Simulation summary

[r2SCAN+rVV10] freestanding (011)-oriented ZrO2 thin film 8 cation layers thick, cut from the ferroelectric orthorhombic Pca2_1 phase, polar axis c, with 1 × (NH2⁻ added on the positive face and H⁺ added on the negative face) per 38 Å² cell (remark: not checked against measurements): spacing between cation layers 1 and 2 (counted from the polarization's positive face) = 1.383 Å, spacing between cation layers 2 and 3 (counted from the polarization's positive face) = 1.997 Å, spacing between cation layers 3 and 4 (counted from the polarization's positive face) = 1.733 Å, spacing between cation layers 4 and 5 (counted from the polarization's positive face) = 1.842 Å, spacing between cation layers 5 and 6 (counted from the polarization's positive face) = 1.749 Å, spacing between cation layers 6 and 7 (counted from the polarization's positive face) = 1.882 Å
[r2SCAN+rVV10] m-Hf0.5Zr0.5O2 (111) slab in vacuum (P21/c, 5 cation layers), Hf and Zr in alternate planes, with 2 × (O replaced by NH) on each face per 49 Å² cell (remark: not checked against measurements): spacing between cation layers 1 and 2 (counted from the surface, mean of both faces) = 2.784 Å, spacing between cation layers 2 and 3 (counted from the surface, mean of both faces) = 2.825 Å
[r2SCAN+rVV10] freestanding (100)-oriented HfO2 thin film 6 cation layers thick, cut from the ferroelectric orthorhombic Pca2_1 phase, polar axis c, with 3 H2O taken up on each face per 25 Å² cell (remark: not checked against measurements; some molecules are loosely bound and turn easily; sensitive to the arrangement of H): spacing between cation layers 1 and 2 (counted from the face with the higher vacuum level) = 2.615 Å, spacing between cation layers 2 and 3 (counted from the face with the higher vacuum level) = 2.612 Å, spacing between cation layers 3 and 4 (counted from the face with the higher vacuum level) = 2.612 Å, spacing between cation layers 4 and 5 (counted from the face with the higher vacuum level) = 2.612 Å, spacing between cation layers 5 and 6 (counted from the face with the higher vacuum level) = 2.615 Å